wurtzite AlN in P63mc, O on N's site next to Ti on Al's site, charge 0, spin 1, about Cs symmetry, nucleus: Al with 4 N at 1.84 to 1.90 Å, 3.16 Å from the atom with the most spin, mean of 2 alike / HSE06 (remark: the isotropic part lacks core polarization) / a_iso(²⁷Al): 12.0 MHz / b(²⁷Al) = (A∥ − A_iso)/2: 0.91 MHz